Simulation summary

K2CdP2O7 (C2/c); HSE06; calculated band gap 5.92 eV
RhGeSi2As3 (P1); r²SCAN+rVV10; energy of formation -0.30 eV per atom
MoZnAl2 (I4/mmm); r2SCAN; volume 14.6 Å³ per atom
TiOF2 (Cc); r²SCAN+rVV10 (remark: without LO-TO splitting); top optical phonon 976 cm⁻¹
Bi2ScO4Br (P4/mmm); r2SCAN; energy of formation -2.07 eV per atom
chalcopyrite lithium indium telluride; r2SCAN; static permittivity 9.1 [experimental value: static permittivity 7.9 (tetragonal)]
Y2CS (R-3m); r2SCAN; density 4.83 g/cm³; energy above competing phases -44 meV/atom; cohesive energy 6.24 eV/atom
intermetallic CaGaAl (Pnma); r2SCAN; volume 21.5 Å³ per atom
lithium strontium phosphide (LiSrP) (P6_3/mmc); HSE06; calculated least direct gap 2.17 eV
sulvanite (Cu3VS4), temperature: 300; r2SCAN; lattice thermal conductivity in its best direction at 300 K by the Boltzmann equation in r2SCAN 8.78 W/(m K); mean lattice thermal conductivity with one isotope of each element at 300 K by the Boltzmann equation in r2SCAN 8.86 W/(m K); share of the heat-carrying phonons' scattering that is by four-phonon collisions at 300 K by the Boltzmann equation in r2SCAN 12 %; free path beyond which half of the heat is carried at 300 K by the Boltzmann equation in r2SCAN 116.4 nm
Si17N21 (C2/m); r2SCAN; electrons' least distance to the next band, among the states near their edge 0.16 eV; holes' least distance to the next band, among the states near their edge 0.00 eV; distance from the electrons' edge to the other spin's 0.00 eV; distance from the holes' edge to the other spin's 0.00 eV
indium oxychloride (Pmmn); derived from a calculation of effective masses (r²SCAN on HSE06+D3's structure, without spin-orbit coupling); mean electron mass within the layers in r2SCAN 0.32 mₑ
scandium thorium nitride (ScThN2) (R-3m); r2SCAN; net moment 0.00 μB per atom
RaHBr (P-6m2); r2SCAN; volume 28.9 Å³ per atom
sodium cadmium phosphide (NaCdP) (Pnma); the Wannier-Mott model (on r²SCAN's masses and permittivity); radius of the exciton by the Wannier-Mott model 105.2 Å; binding energy of the exciton by the Wannier-Mott model 0.007 eV
Bi3IBr (C2/m); r²SCAN+rVV10; density 7.48 g/cm³; energy above competing phases 21 meV/atom; cohesive energy 2.45 eV/atom; states at Fermi level 0.00 per eV per atom